Calculated properties

r2SCAN gives an O atom (bonded to 2 Ga and 1 Zn at 1.83 to 2.02 Å) in amorphous Ga-Zn oxide (Ga:Zn = 5:1) (defect-free, quenched sample 8) (remark: such values missed their lab check; a learned potential made the glass) a NQCC C_Q for ¹⁷O of 5.46 MHz and an asymmetry parameter of the nuclear quadrupole interaction of 0.41.
LAK on r2SCAN geometries predicts that an O atom (of a hydroxyl; neighbours In at 2.23 Å (which has 6 O), In at 2.26 Å (5 O), In at 2.40 Å (6 O); H at 0.984 Å; 0.98 Å from the defect) at interstitial H (charge +1; as a hydroxyl; nearest metals Ga at 2.5 Å, In at 2.6 Å, In at 2.6 Å, In at 2.8 Å and Zn at 3.2 Å) in non-crystalline In–Ga–Zn oxide with [In]:[Ga]:[Zn] = 2:3:1 (remark: such values missed their lab check; a learned potential made the glass; includes a lasting rearrangement of the glass) has a NQCC C_Q for ¹⁷O of -5.27 MHz and an asymmetry parameter of the nuclear quadrupole interaction of 0.14.
HSE06 on r2SCAN geometries gives an O atom (bonded to 1 In and 1 Ga at 1.77 to 2.01 Å) in amorphous indium gallium oxide with an atomic In:Ga ratio of 1:2 (defect-free, quenched sample 4) (remark: such values missed their lab check; a learned potential made the glass) a NQCC C_Q for ¹⁷O of -6.54 MHz.
HSE06 on r2SCAN geometries predicts that an O atom (bonded to 2 Ga and 1 Zn; 2.91 Å from the defect) at interstitial H (charge -1; as H on metal; nearest metals Ga at 1.5 Å, Ga at 2.6 Å, Ga at 2.8 Å, Ga at 3.1 Å and Zn at 3.1 Å) in amorphous Ga-Zn oxide (Ga:Zn = 2:1) (remark: such values missed their lab check; a learned potential made the glass; usually not the lowest form at this charge; includes a lasting rearrangement of the glass) has a NQCC C_Q for ¹⁷O of 5.25 MHz.
r2SCAN gives an O atom (bonded to 1 In and 3 Zn; 3.83 Å from the defect) at interstitial H (charge -1; as a hydroxyl; nearest metals Zn at 2.1 Å, Zn at 2.3 Å, Zn at 2.4 Å, In at 2.5 Å and In at 2.7 Å) in non-crystalline In–Ga–Zn oxide with [In]:[Ga]:[Zn] = 2:1:3 (remark: such values missed their lab check; a learned potential made the glass; the structure isn't a minimum in HSE06; metals trap two of the electrons, and in HSE06 such forms are almost never as stable as charge +1; includes a lasting rearrangement of the glass; the sign means little, as η is near 1) a NQCC C_Q for ¹⁷O of -1.57 MHz and an asymmetry parameter of the nuclear quadrupole interaction of 0.97.
r2SCAN gives an O atom (bonded to 3 In and 1 Zn; 3.56 Å from the defect) at an O vacancy with one H 2.0 Å away (charge -1; as H on metal; the missing O was bonded to 3 In and 1 Zn; the metals nearest to the vacant site are Zn at 1.5 Å, In at 2.0 Å, In at 2.3 Å, In at 2.8 Å and In at 3.0 Å) in amorphous indium zinc oxide with an atomic In:Zn ratio of 1:1 (remark: such values missed their lab check; a learned potential made the glass; it may ionize in a larger cell; metals trap two of the electrons, and in HSE06 such forms are almost never as stable as charge +1; the sign means little, as η is near 1) a NQCC C_Q for ¹⁷O of -1.46 MHz and an asymmetry parameter of the nuclear quadrupole interaction of 0.97.
HSE06 on r2SCAN geometries gives an O atom (bonded to 1 Ga and 2 Zn; 3.07 Å from the defect) at an O vacancy with one H 2.8 Å away (charge -1; as H on metal; the missing O was bonded to 4 In; the metals nearest to the vacant site are In at 1.7 Å, In at 2.0 Å, In at 2.2 Å, In at 2.4 Å and Ga at 3.4 Å) in amorphous In-Ga-Zn oxide (In:Ga:Zn = 3:2:1) (remark: such values missed their lab check; a learned potential made the glass; it may ionize in a larger cell; metals trap two of the electrons, and in HSE06 such forms are almost never as stable as charge +1) a NQCC C_Q for ¹⁷O of 4.98 MHz.
HSE06 on r2SCAN geometries gives an O atom (bonded to 2 In and 1 Ga; 3.32 Å from the defect) at an O vacancy (charge 0; the missing O was bonded to 2 In and 1 Ga; nearest metals In at 1.7 Å, In at 1.9 Å, Ga at 2.0 Å, In at 3.6 Å and In at 3.8 Å) in amorphous indium gallium oxide with an atomic In:Ga ratio of 2:1 (remark: such values missed their lab check; a learned potential made the glass) a NQCC C_Q for ¹⁷O of 5.22 MHz.
LAK on r2SCAN geometries gives an O atom (bonded to 3 Ga; 2.43 Å from the defect) at interstitial H (charge -1; as H on metal; nearest metals Ga at 1.6 Å, Ga at 1.7 Å, Ga at 2.7 Å, Ga at 3.1 Å and Ga at 3.1 Å) in amorphous indium gallium oxide with an atomic In:Ga ratio of 1:5 (remark: such values missed their lab check; a learned potential made the glass; usually not the lowest form at this charge) a NQCC C_Q for ¹⁷O of 6.25 MHz.
r2SCAN predicts that an O atom (bonded to 2 In and 1 Ga at 1.85 to 2.13 Å) (the lower in coupling of 2 such) in amorphous indium gallium oxide with an atomic In:Ga ratio of 3:1 (defect-free, quenched sample 6) (remark: such values missed their lab check; a learned potential made the glass) has a NQCC C_Q for ¹⁷O of 4.95 MHz and an asymmetry parameter of the nuclear quadrupole interaction of 0.71.
r2SCAN gives an O atom (bonded to 3 In; 3.56 Å from the defect) at interstitial H (charge -1; as a hydroxyl; nearest metals Ga at 2.3 Å, In at 2.6 Å, In at 2.7 Å, Ga at 2.7 Å and Ga at 2.7 Å) in amorphous indium gallium oxide with an atomic In:Ga ratio of 1:1 (remark: such values missed their lab check; a learned potential made the glass; metals trap two of the electrons, and in HSE06 such forms are almost never as stable as charge +1; includes a lasting rearrangement of the glass; the sign means little, as η is near 1) a NQCC C_Q for ¹⁷O of -3.54 MHz and an asymmetry parameter of the nuclear quadrupole interaction of 0.92.
HSE06 on r2SCAN geometries predicts that an O atom (bonded to 3 In and 1 Zn; 2.90 Å from the defect) at an O vacancy holding one H (charge -1; as H on metal; the missing O was bonded to 3 In and 1 Ga; nearest metals In at 2.2 Å, In at 2.6 Å, Ga at 2.7 Å, In at 2.8 Å and In at 3.3 Å) in amorphous In-Ga-Zn oxide (In:Ga:Zn = 5:1:6) (remark: such values missed their lab check; a learned potential made the glass; it may ionize in a larger cell; metals trap two of the electrons, and in HSE06 such forms are almost never as stable as charge +1) has a NQCC C_Q for ¹⁷O of -3.07 MHz.
r2SCAN predicts that an O atom (bonded to 1 Ga and 3 Zn; 3.21 Å from the defect) at an O vacancy (charge +2; the missing O was bonded to 1 Ga and 2 Zn; nearest metals Zn at 2.0 Å, Zn at 2.7 Å, Ga at 2.7 Å, Zn at 2.8 Å and Zn at 3.0 Å) in amorphous gallium zinc oxide with an atomic Ga:Zn ratio of 1:5 (remark: such values missed their lab check; a learned potential made the glass; includes a lasting rearrangement of the glass) has a NQCC C_Q for ¹⁷O of 3.88 MHz and an asymmetry parameter of the nuclear quadrupole interaction of 0.45.
HSE06 on r2SCAN geometries gives an O atom (bonded to 4 Zn; 2.99 Å from the defect) at an O vacancy holding one H (charge -1; as H on metal; the missing O was bonded to 1 Ga and 3 Zn; nearest metals Zn at 1.7 Å, Ga at 1.9 Å, Zn at 1.9 Å, Zn at 2.0 Å and Zn at 3.5 Å) in amorphous Ga-Zn oxide (Ga:Zn = 1:2) (remark: such values missed their lab check; a learned potential made the glass; it may ionize in a larger cell; metals trap two of the electrons, and in HSE06 such forms are almost never as stable as charge +1) a NQCC C_Q for ¹⁷O of -2.44 MHz.
HSE06 on r2SCAN geometries gives an O atom (bonded to 3 In; to 3 In and 1 Zn without the defect; 2.75 Å from the defect) at an O vacancy holding one H (charge -1; as H on metal; the missing O was bonded to 3 In; nearest metals In at 1.7 Å, In at 2.3 Å, In at 2.5 Å, In at 3.0 Å and In at 3.0 Å) in amorphous indium zinc oxide with an atomic In:Zn ratio of 2:1 (remark: such values missed their lab check; a learned potential made the glass; the structure isn't a minimum in HSE06; it may ionize in a larger cell; metals trap two of the electrons, and in HSE06 such forms are almost never as stable as charge +1) a NQCC C_Q for ¹⁷O of 4.37 MHz.
HSE06 on r2SCAN geometries gives an O atom (bonded to 4 In; 3.31 Å from the defect) at an O vacancy holding one H (charge +1; as H on metal; the missing O was bonded to 1 In and 3 Zn; nearest metals Zn at 1.7 Å, In at 1.9 Å, Zn at 2.2 Å, Zn at 2.7 Å and In at 3.3 Å) in amorphous indium zinc oxide with an atomic In:Zn ratio of 1:2 (remark: such values missed their lab check; a learned potential made the glass) a NQCC C_Q for ¹⁷O of -2.95 MHz.
r2SCAN predicts that an O atom (bonded to 3 In and 1 Zn; 3.20 Å from the defect) at an O vacancy (charge 0; the missing O was bonded to 3 In; nearest metals In at 1.8 Å, In at 1.9 Å, In at 2.4 Å, Zn at 3.0 Å and In at 3.8 Å) in amorphous In-Zn oxide (In:Zn = 5:1) (remark: such values missed their lab check; a learned potential made the glass; the sign means little, as η is near 1) has a NQCC C_Q for ¹⁷O of -1.10 MHz and an asymmetry parameter of the nuclear quadrupole interaction of 0.90.
LAK on r2SCAN geometries predicts that an O atom (bonded to 2 In and 1 Ga; 3.46 Å from the defect) at interstitial H (charge +1; as a hydroxyl; nearest metals In at 2.6 Å, Ga at 2.7 Å, In at 2.7 Å, In at 2.8 Å and In at 2.8 Å) in non-crystalline In–Ga–Zn oxide with [In]:[Ga]:[Zn] = 3:1:1 (remark: such values missed their lab check; a learned potential made the glass) has a NQCC C_Q for ¹⁷O of 4.78 MHz.
HSE06 on r2SCAN geometries predicts that an O atom (bonded to 2 In and 2 Zn; 3.44 Å from the defect) at an O vacancy with one H 3.5 Å away (charge -1; as H on metal; the missing O was bonded to 1 In and 2 Ga; the metals nearest to the vacant site are In at 1.5 Å, Ga at 1.7 Å, In at 2.6 Å, Ga at 2.9 Å and Ga at 3.2 Å) in non-crystalline In–Ga–Zn oxide with [In]:[Ga]:[Zn] = 1:2:1 (remark: such values missed their lab check; a learned potential made the glass; metals trap two of the electrons, and in HSE06 such forms are almost never as stable as charge +1) has a NQCC C_Q for ¹⁷O of -2.21 MHz.
LAK on r2SCAN geometries predicts that an O atom (of a hydroxyl; neighbours Ga at 2.05 Å (which has 3 O), Zn at 2.08 Å (4 O), Ga at 2.15 Å (5 O); H at 0.967 Å; 0.97 Å from the defect) at interstitial H (charge -1; as a hydroxyl; nearest metals Ga at 2.5 Å, Ga at 2.6 Å, Zn at 2.6 Å, Zn at 2.9 Å and Zn at 3.4 Å) in amorphous Ga-Zn oxide (Ga:Zn = 1:1) (remark: such values missed their lab check; a learned potential made the glass; metals trap two of the electrons; includes a lasting rearrangement of the glass) has a NQCC C_Q for ¹⁷O of -6.92 MHz and an asymmetry parameter of the nuclear quadrupole interaction of 0.18.